According to DFT (PBEsol), the (100) surface of SrMgPdSi2 (I-4m2) (6.3 Å film) has a surface formation energy of 1.18 J/m2.